First-principles data

Compound & Symmetry & System & Functional & Remark & Calculated band gap [eV] & experimental value \\
\hline
Co$_{3}$Mn & Pm$\bar{3}$m, No. 221 & +1% biaxial strain parallel to (001) & DFT (r2SCAN) & doubtful & 0.0 & - \\
cubic barium titanate & Pm$\bar{3}$m, No. 221 & - & GW (G0W0@PBE) & - & 3.0 & band gap 3.41 eV (thermal gap from high-temperature equilibrium conductivity (above 600 C), conductivity minimum vs PO2) \\